DFT results

ThTaB4 (Cmmm), (131) surface; r²SCAN+rVV10; E_surf: 2.62 J/m²
copper zinc indium sulfide (Cu2ZnIn2S5) (Cm); derived from HSE06, and from the study of doping limits (r²SCAN+rVV10, against HSE06's band edges); separation of the n-type and p-type Fermi-level pinning energies: 0.81 eV